DFT results

Pd3ZrSc2 (space group P4/mmm), neutral B_i defect, 24 atoms per supercell, pure elements as reference | r2SCAN+D3(BJ) (remark: doubtful: it includes the strain energy of another functional's geometry) | formation energy: -0.70 eV
Ag2BaF8 (space group I422), neutral V_Ag defect, 33 atoms per supercell, pure elements as reference | vdW-DF2 (remark: doubtful: it includes the strain energy of another functional's geometry) | formation energy: 6.21 eV
Pd9Ti2Y (space group P4/mmm), neutral Ti_Pd defect (site 2 of 4), 24 atoms per supercell, pure elements as reference | SevenNet-0 (machine-learned potential) | formation energy: 0.23 eV
GaNi2Mg3 (space group Fd-3m), neutral V_Ga defect, 24 atoms per supercell, pure elements as reference | LDA (remark: doubtful: it includes the strain energy of another functional's geometry) | formation energy: 2.99 eV
TiTa3Mg4N8 (space group R-3m), neutral Ti_Mg defect (site 1 of 2), 32 atoms per supercell, pure elements as reference | MS1 (remark: doubtful: it includes the strain energy of another functional's geometry) | formation energy: -0.97 eV
Bi2AuPd3Sb6 (space group R-3), neutral Bi_Au defect, 48 atoms per supercell, pure elements as reference | SCAN+rVV10 (remark: doubtful: it includes the strain energy of another functional's geometry) | formation energy: 0.92 eV
Nb14WFe (space group P4/mmm), neutral Nb vacancy (site 1 of 5), 32-atom cell, from the pure elements | r²SCAN | formation energy: 3.01 eV
AgLaSeTe (space group R-3m), neutral V_Ag defect, 32 atoms per supercell, pure elements as reference | r²SCAN | formation energy: 0.75 eV
AlAu3Pd (space group C2/m), neutral Au_i defect, 30 atoms per supercell, pure elements as reference | HSE06 (remark: doubtful: it includes the strain energy of another functional's geometry) | formation energy: 2.47 eV
monoclinic WP2, neutral P_i defect, in the tungsten-rich limit, using a cell of 36 atoms | BEEF-vdW (remark: doubtful: it includes the strain energy of another functional's geometry) | formation energy: 4.93 eV
Pt12TaY3 (space group P4/mmm), neutral V_Y defect (site 1 of 2), 32 atoms per supercell, pure elements as reference | PET-OMAD-S (machine-learned potential) | formation energy: 5.50 eV
AlW5N6 (space group P3m1), neutral W_Al defect, 48 atoms per supercell, pure elements as reference | HSE06 (remark: doubtful: it includes the strain energy of another functional's geometry) | formation energy: 2.41 eV
Zn4Au3Ba2Ge (space group P-4m2), neutral Au_Zn defect (site 1 of 3), 30 atoms per supercell, pure elements as reference | r2SCAN+SOC (remark: doubtful: it includes the strain energy of another functional's geometry) | formation energy: -0.09 eV
LaNiO3 (space group Imma), neutral O vacancy (5-fold site), 40-atom cell, from the pure elements | r2SCAN+rVV10 (remark: doubtful: it includes the strain energy of another functional's geometry) | formation energy: 2.80 eV
Pd3Sr2Ge (space group R-3m), neutral V_Ge defect, 24 atoms per supercell, pure elements as reference | SevenNet-0 (machine-learned potential) | formation energy: 1.99 eV
GeSi3 (space group Pmm2), neutral Ge_Si defect (next to 1 Ge and 3 Si), in the germanium-rich limit, using a cell of 32 atoms | vdW-DF-cx (remark: doubtful: it includes the strain energy of another functional's geometry) | formation energy: 0.12 eV
Zn3Hg2MgTe6 (space group P3m1), neutral V_Zn defect (site 3 of 3), 48 atoms per supercell, pure elements as reference | r2SCAN+SOC (remark: doubtful: it includes the strain energy of another functional's geometry) | formation energy: 2.06 eV
RuBe2 (space group P6_3/mmc), neutral Ru_Be defect (site 1 of 2), in the beryllium-rich limit, using a cell of 36 atoms | LDA (remark: doubtful: it includes the strain energy of another functional's geometry) | formation energy: 2.59 eV
SnGeSi14 (space group Cm), neutral V_Si defect (site 13 of 14), 48 atoms per supercell, pure elements as reference | r2SCAN+rVV10 (remark: doubtful: it includes the strain energy of another functional's geometry) | formation energy: 3.63 eV
Hf3FeCo2 (space group P-3m1), neutral Co vacancy (site 3 of 3), 36-atom cell, from the pure elements | PBEsol | formation energy: 1.24 eV
Hf4N5 (space group I4/m), neutral N vacancy (5-fold site), 36-atom cell, N-rich | PET-OMat-S (machine-learned potential) | formation energy: 3.95 eV
SnRu (space group Pm-3m), neutral V_Ru defect, in the tin-rich limit, using a cell of 32 atoms | PBEsol | formation energy: 0.14 eV
In4Al3As7 (space group Imm2), neutral Al-on-As antisite (next to 1 Al and 3 In), 28-atom cell, from the pure elements | r²SCAN | formation energy: 2.94 eV
SnPb6S3Se4 (space group P1), neutral S_Pb defect (site 1 of 6), 28 atoms per supercell, pure elements as reference | MS-PBEl (remark: doubtful: it includes the strain energy of another functional's geometry) | formation energy: 2.19 eV